Simulation summary

At the r²SCAN+rVV10 level, CsCuMgS2 (Cmme) shows an effective electron mass in the b direction of 0.38 m_0, a c-axis electron effective mass of 0.40 m_0 and an electron effective mass along a of 0.54 m_0.

According to r2SCAN, alluaudite-type Na<sub>3</sub>In<sub>2</sub>(PO<sub>4</sub>)<sub>3</sub> has an effective electron mass at 5° to the c direction of 0.44 m_0, an effective electron mass in the b direction of 0.45 m_0 and an effective electron mass at 5° to the a* axis of 0.55 m_0.

At the r2SCAN level, Ba<sub>2</sub>ZnF<sub>6</sub> (I4/mmm) shows an in-plane (ab) electron effective mass of 0.57 m_0 and a c-axis electron effective mass of 0.69 m_0.

According to r²SCAN+rVV10, PdTeCl2 (P-1) has a m<sub>e</sub>* at 20° from [1−10] of 0.39 m_0, a m<sub>e</sub>* at 16° from [111] of 0.85 m_0 and a m<sub>e</sub>* at 18° from [11−1] of 1.7 m_0.

At the r2SCAN level, TbAc<sub>2</sub>InO<sub>6</sub> (P2<sub>1</sub>/c) shows an effective electron mass in the b direction of 0.36 m_0, an effective electron mass at 11° to the a* axis of 0.37 m_0 and an effective electron mass at 11° to the c direction of 0.38 m_0.

At the r²SCAN+rVV10 level, CsTbCdCl6 (P312) shows an in-plane (ab) electron effective mass of 0.70 m_0 and a c-axis electron effective mass of 1.4 m_0.

At the r²SCAN+U level, LiCo<sub>2</sub>F<sub>6</sub> (P4<sub>2</sub>nm) shows an in-plane (ab) electron effective mass of 24 m_0.

At the r2SCAN level, Rb<sub>2</sub>Ca<sub>2</sub>NpO<sub>6</sub> (C2/m) shows an electron effective mass at 2° from the a axis of 14 m_0, an effective electron mass in the b direction of 18 m_0 and an electron effective mass in a direction tilted 2 degrees from the perpendicular to the ab plane of 48 m_0.

At the r²SCAN+U level, Mn(SO<sub>4</sub>)<sub>2</sub> (R3) shows an in-plane (ab) electron effective mass of 2.8 m_0 and a c-axis electron effective mass of 2.7 m_0.

At the r²SCAN+rVV10 level, CsBrCl (I4/mmm) shows an in-plane (ab) electron effective mass of 9.7 m_0 and a c-axis electron effective mass of 0.81 m_0.

At the r²SCAN+U+rVV10 level, TlMgFeCl<sub>5</sub> (C2/c) shows an effective electron mass at 4° to the c direction of 16 m_0.

According to r2SCAN, AgMnO<sub>4</sub> (P2<sub>1</sub>/c) has an electron effective mass along a of 1.7 m_0, an effective electron mass in the b direction of 2.8 m_0 and an effective electron mass along c* of 11 m_0.

At the r²SCAN+rVV10 level, Tl<sub>2</sub>TeI<sub>6</sub> (P2<sub>1</sub>/c) shows an effective electron mass in the b direction of 0.69 m_0, an effective electron mass at 15° to the c direction of 0.78 m_0 and an effective electron mass at 15° to the a* axis of 1.7 m_0.

According to r2SCAN, Na2SnGeO4 (Pmn21) has an effective electron mass in the b direction of 0.51 m_0, an electron effective mass along a of 0.65 m_0 and a c-axis electron effective mass of 1.1 m_0.

According to r²SCAN+rVV10, TlScI<sub>4</sub> (C2/m) has an effective electron mass in the b direction of 0.44 m_0 and an electron effective mass along a of 3.3 m_0.

According to r²SCAN+rVV10, GaAlBr4 (Pnna) has a c-axis electron effective mass of 0.73 m_0, an electron effective mass along a of 1.6 m_0 and an effective electron mass in the b direction of 1.9 m_0.

According to r2SCAN, Na3Sc2TcO6 (C2/m) has an electron effective mass at 3° from the a axis of 2.7 m_0, an electron effective mass in a direction tilted 3 degrees from the perpendicular to the ab plane of 11 m_0 and an effective electron mass in the b direction of 13 m_0.

According to r²SCAN+rVV10, C14H19BO4 (P21) has an effective electron mass in the b direction of 2.2 m_0.

At the r2SCAN level, ordered Rb<sub>2</sub>Mg<sub>0.5</sub>Cd<sub>0.5</sub>Sn (C2/m) shows an effective electron mass at 2° to the c direction of 0.33 m_0, an effective electron mass in the b direction of 0.65 m_0 and an effective electron mass at 2° to the a* axis of 1.3 m_0.

At the r2SCAN level, Na3BP2O8 (C2/c) shows an effective electron mass at 17° to the a* axis of 0.55 m_0, an effective electron mass in the b direction of 0.56 m_0 and an effective electron mass at 17° to the c direction of 0.58 m_0.

At the r²SCAN+rVV10 level, C<sub>8</sub>H<sub>19</sub>N<sub>2</sub>O<sub>2</sub>PS<sub>2</sub> (P-1) shows a m<sub>e</sub>* at 5° from [10−1] of 5.1 m_0, a m<sub>e</sub>* at 5° from the (010) plane normal of 12 m_0 and a m<sub>e</sub>* at 15° from [101] of 21 m_0.

According to r²SCAN+rVV10, SrBi<sub>5</sub>O<sub>9</sub> (P1) has an electron effective mass at 6° from the b axis of 5.3 m_0 and an electron effective mass at 8° from the a axis of 19 m_0.

At the r2SCAN level, K3Li(SeO3)2 (P-3m1) shows an in-plane (ab) electron effective mass of 1.4 m_0 and a c-axis electron effective mass of 1.3 m_0.

According to r2SCAN, Li<sub>2</sub>CuSiS<sub>4</sub> (Pmn2<sub>1</sub>) has an electron effective mass along a of 5.1 m_0, a c-axis electron effective mass of 12 m_0 and an effective electron mass in the b direction of 24 m_0.